Computed values

- α-cristobalite SiO2(101) with 4.9 single silanols per nm², etch step (*O)3SiF + H2O(g) → (*O)2SiF(OH) + *OH (H2O breaking the Si-O back bond; biaxially strained by -2%), 1.57 nm² cell: r²SCAN+rVV10 length of the new Si-O bond in the product 1.63 Å, length of the new O-H bond in the product 0.98 Å